According to PW91, a (001) slab of clausthalite (lead(II) selenide) (slab thickness = 9.2 Å) (remark: doubtful: it includes the strain energy of another functional's geometry) has a surface energy γ of 0.21 J/m2.
At the DFT (LDA) level, TaW (010) (Cmmm) (slab thickness = 13.8 Å) shows a near-Fermi-level density of states (DOS, window half-width ≈ 0.2 eV) of 0.839 states/eV per atom.
At the PET-OMAD-S (machine-learned potential) level, SiGeC4N8 (P-43m) shows a highest phonon frequency at q = 0 for the cell used in the calculation of 2429 cm⁻¹.
According to PBE+D4, CdZnTe2 (I-42d) has a calculated energy band gap of 0.95 eV.